Computed values

When the reaction O-H* + Ru(EtCp)2 → O-Ru(EtCp)* + EtCpH (Ru(EtCp)2 = bis(ethylcyclopentadienyl)ruthenium) at a full inhibitor layer of trimethoxy(phenyl)silane (bound by SiPh(OMe)3 + H* → SiC8H11O2* + CH4O; 2.1 per nm²), less one molecule per cell, on amorphous SiO2 with 4.1 OH per nm² (1.45 nm² cell, gas at 10 Pa) is calculated with transition-state theory on HSE06-D3(BJ)//r2SCAN+rVV10 (remark: not checked against measurements; one patch of a glass that a learned potential made; the reference layer relaxed to a lower form; the slab has a lower form; with estimated vibrations), the Arrhenius parameter E_a for the rate constant from the adsorbed state at 250 °C is 2.09 eV, the log10 of the surface reaction rate constant relative to the adsorbed state, k in s⁻¹, T = 250 °C is -7.3, the log10 of the rate constant of the reverse reaction in s⁻¹ at 250 °C is 7.3, the Arrhenius activation energy for desorption of the gaseous product at 250 °C is 1.56 eV, the 250 °C desorption rate constant of the gaseous product, as log10(k/s⁻¹) is 0.9 and the base-10 logarithm of the per-site forward rate in s⁻¹ at 250 °C, assuming no reverse reaction is -12.4.

When the reaction [C4H7O]* + HfI4 → I* + [C4H7O]HfI3* at a full inhibitor layer of butanal (bound by butanal → C4H7O* + ½ H2; 4.0 per nm²) on clean W(110) (A = 1.48 nm², P = 10 Pa) is calculated with transition-state theory on rev-vdW-DF2//r2SCAN+rVV10 (remark: not checked against measurements; from a constrained structure, not a true saddle; the top may be a constrained point on the way into the layer; with estimated vibrations), the Arrhenius parameter E_a for the rate constant from the adsorbed state at 250 °C is 0.46 eV, the log10 of the surface reaction rate constant relative to the adsorbed state, k in s⁻¹, T = 250 °C is 7.7 and the base-10 logarithm of the per-site forward rate in s⁻¹ at 250 °C, assuming no reverse reaction is -4.0.

When the reaction N-H* + Ti(NMe2)4 → N-Ti(NMe2)3* + HNMe2 (Ti(NMe2)4 = tetrakis(dimethylamido)titanium) on amorphous Si3N4 with 4.3 NH2 and 4.3 NH per nm² (1.16 nm² cell, gas at 10 Pa) is calculated with transition-state theory on rev-vdW-DF2//r2SCAN+rVV10 (remark: this method missed its lab check on sticking probabilities; its edge-sharing tetrahedra may be unusually reactive; one patch of a glass that a learned potential made; the slab has a lower form), the Arrhenius parameter E_a for the rate constant from the adsorbed state at 250 °C is 0.46 eV, the log10 of the surface reaction rate constant relative to the adsorbed state, k in s⁻¹, T = 250 °C is 6.0, the log10 of the rate constant of the reverse reaction in s⁻¹ at 250 °C is 10.6 and the log10 of the reactive uptake coefficient at 250 °C is -5.5.